1. alpha-molybdenum ditelluride, Co_i center: DD-RSH-CAM distance between Co and its nearest neighbor Mo in the +1 charge state 2.37 Å, distance between Co and its nearest neighbor Mo in the 0 charge state 2.39 Å, distance between Co and its nearest neighbor Mo in the -1 charge state 2.41 Å